Calculated properties

Compound & Space group & Case & Method & Electron work function [eV] \\
\hline
LaIrSbO(100) slab & P4/nmm, No. 129 & d$_{slab}$ = 12.6 Å & vdW-DF-C09 & 3.3 \\
Ti-W compound Ti$_{2}$W & P2$_{1}$/m, No. 11 & (010)-oriented surface, d$_{slab}$ = 11.2 Å & HSE06 & 4.4 \\